Cu₂CdSnSe₃S (space group Cm) by HSE06 -> calculated band gap 0.82 eV